RuO4 adsorbed on O-precovered Ru(10-15) with 8.9 O atoms per nm², 1.35 nm² cell
functional: RPBE//rev-vdW-DF2
remark: the same calculation in rev-vdW-DF2 missed its lab check on clean surfaces; the layer rearranges into a higher form than its reference, and a lower one may exist; it may split as it lands; the search may have missed a lower arrangement of the layer
change in adsorbate binding energy from the clean surface (positive = weakened, negative = strengthened): 3.13 eV

MoOF4 adsorbed on O-precovered Mo(110) with 8.0 O atoms per nm², 1.12 nm² cell
functional: rev-vdW-DF2
remark: this method missed its lab check on clean surfaces; the layer rearranges into a higher form than its reference, and a lower one may exist; it may split as it lands
change in adsorbate binding energy from the clean surface (positive = weakened, negative = strengthened): 1.30 eV